SrGa2Sb2O7 [R32], holes by r2SCAN + SOC → thermopower at room temperature for a doping level of 1e+18 cm⁻³ 660 μV/K, thermopower at room temperature for a doping level of 1e+19 cm⁻³ 463 μV/K, thermopower at room temperature for a doping level of 1e+20 cm⁻³ 282 μV/K, thermopower at room temperature for a doping level of 1e+21 cm⁻³ 146 μV/K
GaSiO3 [P-31m], holes by r2SCAN + SOC → thermopower at room temperature for a doping level of 1e+18 cm⁻³ 476 μV/K, thermopower at room temperature for a doping level of 1e+19 cm⁻³ 282 μV/K, thermopower at room temperature for a doping level of 1e+20 cm⁻³ 113 μV/K, thermopower at room temperature for a doping level of 1e+21 cm⁻³ 51 μV/K
ThSe2 [Pnma], holes by HSE06 + SOC → thermopower at room temperature for a doping level of 1e+18 cm⁻³ 406 μV/K, thermopower at room temperature for a doping level of 1e+19 cm⁻³ 226 μV/K, thermopower at room temperature for a doping level of 1e+20 cm⁻³ 115 μV/K, thermopower at room temperature for a doping level of 1e+21 cm⁻³ 48 μV/K
Ag2HgSnTe3S [Cm], holes by r2SCAN + SOC (remark: The undoped crystal's own electrons and holes change the coefficient by 10 μV/K or more up to 10¹⁸ per cm³ at 300 K, up to 10¹⁹ at 600 K and up to 10²⁰ at 900 K, and the second set's often at heavier doping and lower temperature too. Those values, of which some even have their sign reversed, hang on the gap, and on giving electrons and holes the same relaxation time. r2SCAN usually makes a gap too narrow. HSE06 gives these bands a gap of 0.43 eV) → thermopower at room temperature for a doping level of 1e+18 cm⁻³ 292 μV/K, thermopower at room temperature for a doping level of 1e+19 cm⁻³ 206 μV/K, thermopower at room temperature for a doping level of 1e+20 cm⁻³ 108 μV/K, thermopower at room temperature for a doping level of 1e+21 cm⁻³ 61 μV/K
BaSr3Sb2O [I4mm], electrons by HSE06 + SOC → thermopower at room temperature for a doping level of 1e+18 cm⁻³ -335 μV/K, thermopower at room temperature for a doping level of 1e+19 cm⁻³ -153 μV/K, thermopower at room temperature for a doping level of 1e+20 cm⁻³ -45 μV/K
RbLaF4 [Pnma], electrons by r2SCAN + SOC (remark: The electrons are so heavy that they may hop rather than move in bands, which the calculation assumes) → thermopower at room temperature for a doping level of 1e+18 cm⁻³ -855 μV/K, thermopower at room temperature for a doping level of 1e+19 cm⁻³ -656 μV/K, thermopower at room temperature for a doping level of 1e+20 cm⁻³ -458 μV/K, thermopower at room temperature for a doping level of 1e+21 cm⁻³ -257 μV/K
NaLiY2F8 [Cmcm], holes by HSE06 + SOC → thermopower at room temperature for a doping level of 1e+18 cm⁻³ 703 μV/K, thermopower at room temperature for a doping level of 1e+19 cm⁻³ 505 μV/K, thermopower at room temperature for a doping level of 1e+20 cm⁻³ 312 μV/K, thermopower at room temperature for a doping level of 1e+21 cm⁻³ 146 μV/K
BaWO4-II, electrons by HSE06 + SOC (remark: The electrons are so heavy that they may hop rather than move in bands, which the calculation assumes) → thermopower at room temperature for a doping level of 1e+18 cm⁻³ -676 μV/K, thermopower at room temperature for a doping level of 1e+19 cm⁻³ -478 μV/K, thermopower at room temperature for a doping level of 1e+20 cm⁻³ -280 μV/K, thermopower at room temperature for a doping level of 1e+21 cm⁻³ -85 μV/K
IrSbP [P21/c], holes by HSE06 + SOC → thermopower at room temperature for a doping level of 1e+18 cm⁻³ 497 μV/K, thermopower at room temperature for a doping level of 1e+19 cm⁻³ 306 μV/K, thermopower at room temperature for a doping level of 1e+20 cm⁻³ 147 μV/K, thermopower at room temperature for a doping level of 1e+21 cm⁻³ 46 μV/K
CsMnO4 [Pnma], electrons by HSE06 + SOC (remark: The electrons are so heavy that they may hop rather than move in bands, which the calculation assumes) → thermopower at room temperature for a doping level of 1e+18 cm⁻³ -752 μV/K, thermopower at room temperature for a doping level of 1e+19 cm⁻³ -554 μV/K, thermopower at room temperature for a doping level of 1e+20 cm⁻³ -359 μV/K, thermopower at room temperature for a doping level of 1e+21 cm⁻³ -177 μV/K
Bi2O2Se [I4/mmm], electrons by HSE06 + SOC → thermopower at room temperature for a doping level of 1e+18 cm⁻³ -298 μV/K, thermopower at room temperature for a doping level of 1e+19 cm⁻³ -124 μV/K, thermopower at room temperature for a doping level of 1e+20 cm⁻³ -45 μV/K
kieserite-type MgSeO4·H2O, electrons by HSE06 + SOC → thermopower at room temperature for a doping level of 1e+18 cm⁻³ -410 μV/K, thermopower at room temperature for a doping level of 1e+19 cm⁻³ -218 μV/K, thermopower at room temperature for a doping level of 1e+20 cm⁻³ -72 μV/K
paradamite (Zn2(AsO4)(OH)), holes by r2SCAN + SOC → thermopower at room temperature for a doping level of 1e+18 cm⁻³ 726 μV/K, thermopower at room temperature for a doping level of 1e+19 cm⁻³ 528 μV/K, thermopower at room temperature for a doping level of 1e+20 cm⁻³ 330 μV/K, thermopower at room temperature for a doping level of 1e+21 cm⁻³ 142 μV/K
scotlandite (PbSO3), holes by r2SCAN + SOC → thermopower at room temperature for a doping level of 1e+18 cm⁻³ 609 μV/K, thermopower at room temperature for a doping level of 1e+19 cm⁻³ 411 μV/K, thermopower at room temperature for a doping level of 1e+20 cm⁻³ 216 μV/K, thermopower at room temperature for a doping level of 1e+21 cm⁻³ 62 μV/K
In2Te2S [I4_1md], electrons by r2SCAN + SOC → thermopower at room temperature for a doping level of 1e+18 cm⁻³ -431 μV/K, thermopower at room temperature for a doping level of 1e+19 cm⁻³ -266 μV/K, thermopower at room temperature for a doping level of 1e+20 cm⁻³ -160 μV/K, thermopower at room temperature for a doping level of 1e+21 cm⁻³ -55 μV/K
C6H6KNaO7 [P-1], holes by HSE06 + SOC → thermopower at room temperature for a doping level of 1e+18 cm⁻³ 744 μV/K, thermopower at room temperature for a doping level of 1e+19 cm⁻³ 545 μV/K, thermopower at room temperature for a doping level of 1e+20 cm⁻³ 346 μV/K, thermopower at room temperature for a doping level of 1e+21 cm⁻³ 134 μV/K